At the r2SCAN+rVV10//rev-vdW-DF2 level, the reaction Ru(EtCp)(dmpd)* → Ru(EtCp)* + dmpd* on Ru(10-15) precovered with 1.2 dmpd per nm² (1.69 nm² cell, dmpd: 2,4-dimethylpentadienyl) (remark: the same calculation in rev-vdW-DF2 missed its lab check on clean surfaces' barriers; the clean surface was searched harder than the layer) shows a difference in gas-referenced transition-state energy between the covered and clean surfaces (covered − clean) of 1.94 eV.